DFT results

Task: estimate the HSE06 result for the (1 0 0) surface of InGa4As2Sb3 (I-4m2) (slab thickness = 4.3 Å).
Answer: conduction band minimum below the vacuum level 3.85 eV